Simulation summary

hydroxylated monoclinic HfO2(-111), with 2.3 terminal OH and 2.3 bridging OH per nm², after adsorbing 0.8 HF per nm², removal of one surface atom as H2O(g), 1.31 nm² cell | HSE06//r2SCAN+rVV10 (remark: not checked against measurements; an upper bound) | removal energy (at the easiest site found, with any ligands taken from the surface): 1.18 eV
N-site-doped GaN (P63mc, [O]/([O]+[N]) = 2.78%, N_O = 1.2×10²¹ cm⁻³), non-SOC calculation, ordered array of neutral impurities, host at its undoped r2SCAN lattice constants | TASK on r2SCAN geometries (remark: the same calculation in HSE06 missed its lab check) | Fermi level above the valence band edge: 4.123 eV | rise of the absorption edge: 1.328 eV | optical effective mass of the electrons: 0.449 m_e | unscreened plasma energy: 1.94 eV
formation of CH3* and SiCl3* from SiCl3CH3* on (021)-oriented C49-TiSi2 with silicon termination (axis convention a < c < b) | rev-vdW-DF2 (remark: this method missed its lab check) | activation barrier from the adsorbed reactant: 1.71 eV | energy of the transition state relative to the gas-phase reactant: 1.33 eV
SiH4 adsorbed on α-quartz SiO2(10-10) with 7.6 vicinal silanols per nm², adsorbed as the whole molecule, 0.76 per square nanometre | ωB97M-V//r2SCAN+rVV10 (remark: the same calculation in r2SCAN+rVV10 missed its lab check) | adsorption energy (negative if bound): -0.24 eV